Calculated properties

Y6Bi3SbSe2 [C2/m] by r2SCAN+rVV10 → calculated band gap with spin-orbit coupling 0.00 eV
Fe2CoIr3 [Cmmm] by r2SCAN meta-GGA → calculated band gap with spin-orbit coupling 0.00 eV
Ba2PtAuZn [P21/m] by r2SCAN meta-GGA → calculated band gap with spin-orbit coupling 0.00 eV
Li2Ta3N5 [C2/m] by HSE06 hybrid DFT → calculated band gap with spin-orbit coupling 0.00 eV
Ca4RhAu [C2/c] by r2SCAN meta-GGA → calculated band gap with spin-orbit coupling 0.00 eV
Mg14CrBi [Amm2] by r2SCAN meta-GGA → calculated band gap with spin-orbit coupling 0.00 eV
BaPtCu2 [R3m] by r2SCAN meta-GGA → calculated band gap with spin-orbit coupling 0.00 eV
TiTa3Nb6 [P21/m] by r2SCAN meta-GGA → calculated band gap with spin-orbit coupling 0.00 eV
Sr8Sb5Te [I-4] by r2SCAN+rVV10 → calculated band gap with spin-orbit coupling 0.00 eV
LaCoIr2Ga4 [R-3m] by r2SCAN meta-GGA → calculated band gap with spin-orbit coupling 0.00 eV
Ca5Ag2Bi5 [C2/m] by r2SCAN+rVV10 → calculated band gap with spin-orbit coupling 0.00 eV
Hf2IrSi2 [Immm] by r2SCAN meta-GGA → calculated band gap with spin-orbit coupling 0.00 eV
La9In5S21 [R3] by HSE06 hybrid DFT → calculated band gap with spin-orbit coupling 2.83 eV
Ca2MnPt4Si3 [P-4m2] by r2SCAN meta-GGA → calculated band gap with spin-orbit coupling 0.00 eV
Nb2IrGa [Pmmm] by r2SCAN meta-GGA → calculated band gap with spin-orbit coupling 0.00 eV
Ta2Se2S [P21/m] by HSE06 hybrid DFT → calculated band gap with spin-orbit coupling 0.00 eV